First-principles data

Within DFT-r2SCAN, K3Ir2H9 (P63/mmc) is found to have a dNN(Ir–H) of 1.61 Å and a dNN(K–H) of 2.81 Å.

Ni2CoY2 (Immm, orthorhombic) was studied in DFT-r2SCAN, where its cell volume per atom equals 18 Å³/atom.

Sr2PtCu (P21/m) was studied in DFT-r2SCAN, where its C44 equals 26.4 GPa, its C55 equals 21.4 GPa, its C66 equals 26.3 GPa, its C15 equals 6.0 GPa, its C25 equals -1.3 GPa and its C35 equals -3.6 GPa.

ReSbOF10 (Cmmm, orthorhombic) was studied in r²SCAN+rVV10, where its me* along c equals 33 m_e.

Within DFT-r2SCAN, ScAuGe (P-6m2) is found to have a colour parameter L* of 77, a colour parameter a* of 0.00, a b* coordinate in CIELAB colour space of 0.00 and a C* (CIELAB color) of 0.00.

Within DFT-r2SCAN, CoI2O6 (P21, monoclinic) is found to have an energy separation between the spin-up and spin-down valence band maxima of 0.73 eV and an energy of the other spin channel's band edge above the conduction band minimum of 0.50 eV.

MgAgF6 (P-1, triclinic) was studied in DFT-r2SCAN, where its Néel point equals 2.0 K, its magnetic ordering temperature in the mean-field approximation equals 2.9 K, its Weiss temperature equals -0.88 K, its bandwidth of the spin-wave dispersion equals 2.4 meV, its maximum magnon velocity equals 0.75 km s⁻¹ and its minimum magnon velocity v_min equals 0.24 km s⁻¹.

SrLa5Sn3 (P63/mcm) was studied in DFT-r2SCAN, where its spin contribution to the total magnetic moment with SOC equals 3.61 μB per formula unit.

Within r²SCAN shifted to the HSE06 gap, Sc3O3N (P21/m, monoclinic) is found to have a RI (λ = 589 nm, ⊥ ab plane) of 2.25, a refractive index along the a axis at 589 nm of 2.39 and an index of refraction for b-polarized light (589 nm) of 2.39.

Within DFT-HSE06, UGaCsS4 (P21/m, monoclinic) is found to have a theoretical direct band gap of 2.33 eV.

Within DFT-r2SCAN, MgYB4 (Pbam, orthorhombic) is found to have a B–B nearest-neighbor distance of 1.75 Å, a dNN(Mg–B) of 2.36 Å and a dNN(Y–B) of 2.69 Å.

C4H8O8V (Aea2, orthorhombic) was studied in r²SCAN+U+rVV10, where its electron effective mass for density of states calculations equals 18 m_e, its Nc at 300 K equals 1.9e+21 cm^-3, its ΔE to next CB (same spin) equals 0.00 eV, its energy of the opposite-spin conduction band minimum above the CBM equals 0.71 eV, its density-of-states mass md* for holes equals 14 m_e and its valence band effective density of states Nv at 300 K equals 1.3e+21 cm^-3.

Within DFT-r2SCAN, AlNiRh2 (P4/mmm, tetragonal) is found to have an average QTAIM charge of Rh of -1.14 e, an average QTAIM charge of Ni of 0.22 e and an average QTAIM charge of Al of 2.07 e.

Within DFT-r2SCAN, the 193Ir Mössbauer effect in IrNiSrB2 (I-4m2, tetragonal) is found to have a δ(Ir) relative to metallic Ir of 1.18 mm/s.

Within r²SCAN + spin-orbit coupling, SrSiH6 (R-3m, rhombohedral) is found to have a valence-band spin splitting of 0.00 meV, a spin-splitting coefficient αVB of 0.00 eV Å, a conduction-band spin splitting of 0.00 meV and a CB spin-splitting coefficient α of 0.00 eV Å.

Within r²SCAN+rVV10, VAg3Se4 (Pmn21, orthorhombic) is found to have a ΔHf of -0.3 eV/atom.

Li2MgNpS4 (P2/m) was studied in DFT-r2SCAN, where its hole effective mass along the b axis equals 0.87 m_e, its hole band mass in a direction inclined at 16° to [100] equals 33 m_e and its hole effective mass at 16° from the c* axis equals 42 m_e.

Within DFT-r2SCAN, V3RuIr2 (P4/mmm) is found to have an average QTAIM charge of V of 1.17 e, an average QTAIM charge of Ru of -1.06 e and an average QTAIM charge of Ir of -1.22 e.

EuCaP2O7 (P-1, triclinic) was studied in r²SCAN shifted to the HSE06 gap, where its refractive index in the long-wavelength limit equals 1.66, its electronic part of the relative permittivity (εel) equals 2.74, its refractive index at 589 nm equals 1.67, its zero-frequency electronic birefringence Δn(0) equals 0.019, its optical anisotropy Δn (589 nm) equals 0.023 and its Abbe value equals 42.

W2ScLiO8 (C2/c, monoclinic) was studied in DFT-r2SCAN, where its average Bader volume of Li equals 3.3 Å^3, its average Bader volume of Sc equals 8.4 Å^3, its average Bader volume of W equals 8.9 Å^3 and its average Bader volume of O equals 13.3 Å^3.

Y2SeS2 (Immm, orthorhombic) was studied in DFT-HSE06, where its theoretical direct band gap equals 3.11 eV and its theoretical band gap in the presence of spin-orbit coupling equals 2.67 eV.

Sn2Au3Ag4 (C2/m, monoclinic) was studied in DFT-r2SCAN, where its real part of the relative permittivity at 633 nm equals -19 and its imaginary part of the relative permittivity at 633 nm equals 14.

FeMnCuS4 (P4122, tetragonal) was studied in DFT-r2SCAN, where its g(EF) equals 0.067 per eV per atom.

Sr3AgGa3 (C2/m) was studied in DFT-r2SCAN, where its Ga–Ga nearest-neighbor distance equals 2.48 Å, its dNN(Ag–Ga) equals 2.73 Å, its dNN(Sr–Ga) equals 3.28 Å and its dNN(Sr–Ag) equals 3.32 Å.

In2Zr3HfC2 (P3m1, trigonal) was studied in DFT-r2SCAN, where its ΔHf equals -0.8 eV/atom.

Within DFT-r2SCAN, Ir2Mg5Y (Immm, orthorhombic) is found to have a dNN(Mg–Ir) of 2.61 Å and a dNN(Y–Ir) of 2.99 Å.

Within r²SCAN+rVV10, C28H26N4NiS4 (P-1, triclinic) is found to have an energy separation ΔE to the next valence band of 0.13 eV.

Mg2CoRuSb2 (Ibam) was studied in DFT-r2SCAN, where its average QTAIM charge of Mg equals 1.59 e, its average QTAIM charge of Co equals -0.48 e, its average QTAIM charge of Ru equals -1.07 e and its average QTAIM charge of Sb equals -0.81 e.

RuScP (P-62m, hexagonal) was studied in DFT-r2SCAN, where its C11 equals 340 GPa, its C12 equals 107 GPa, its C13 equals 118 GPa, its C33 equals 311 GPa and its C44 equals 108 GPa.

Al2Pd3Sr3 (Pnma, orthorhombic) was studied in DFT-r2SCAN, where its PDOS(EF) of strontium 4d orbitals per eV per atom of Sr equals 0.35, its PDOS(EF) of palladium 4d orbitals per eV per atom of Pd equals 0.11 and its PDOS(EF) of aluminum 3p orbitals per eV per atom of Al equals 0.53.

La6PdSe5 (C2/m) was studied in r²SCAN+rVV10, where its La 5d orbital occupancy per atom equals 2.1, its La 5d-band center vs. EF (occupied states) equals -2.85 eV, its La 4f orbital occupancy per atom equals 0.2, its La 4f-band center vs. EF (occupied states) equals -2.59 eV, its Pd 4d orbital occupancy per atom equals 9.2 and its Pd 4d-band center vs. EF (occupied states) equals -3.41 eV.

Within DFT-r2SCAN, Sc6As5S (C2/m, monoclinic) is found to have an average Bader volume of Sc of 11.0 Å^3, an average Bader volume of As of 29.6 Å^3 and an average Bader volume of S of 26.5 Å^3.